r2SCAN+rVV10 predicts that the etch step *Hf + *OH + HI(g) → *Hf-I + H2O(g) (HI turning OH into H2O) on aminated monoclinic HfO2(001), with 3.8 bridging NH2 and 3.8 bridging OH per nm² (1.06 nm² cell) (remark: the surface is metastable, as it has a lower form) has a Hf-I distance at the transition state (a bond that the reaction forms) of 4.07 Å, a O-H distance at the transition state (a bond that the reaction forms) of 1.37 Å, a I-H distance at the transition state (a bond that the reaction breaks) of 1.81 Å, a O-Hf distance at the transition state (a bond that the reaction breaks, shorter of two) of 2.20 Å, a O-Hf distance at the transition state (a bond that the reaction breaks, longer of two) of 2.28 Å and a lower bound on the transition state's imaginary frequency of 379 cm-1.